We ran rMS-RPBEl on substitutional Cr on the vanadium site (Cr_V) in tetragonal V2PtSi2 (P4/mbm) (on 1 of 12 sublattice sites) (remark: doubtful) and found that its D(E) averaged from about 0.4 eV below to about 0.4 eV above EF is 0.623 states/eV per atom, its spin polarisation near the Fermi level is 2.44 %, its total spin magnetic moment of the cell is 1.825 μB and its max. atomic spin moment ms is 2.624 μB.